First-principles data

With DD-PBE0 on HSE06 geometries, we obtain for beryllium incorporated on the aluminum sublattice complexed with magnesium incorporated on the aluminum sublattice in wurtzite AlN (charge -1, spin 1/2, about Cs symmetry, nucleus: Be with 4 N at 1.79 to 1.85 Å, part of the defect, 1.83 Å from the atom with the most spin) a ⁹Be isotropic hyperfine interaction constant a of 4.51 MHz, a ⁹Be anisotropic hyperfine parameter b (A∥ = a + 2b) of -0.89 MHz, a ⁹Be quadrupole coupling constant of 0.45 MHz and a local spin population from Voronoi analysis of -0.005 electrons.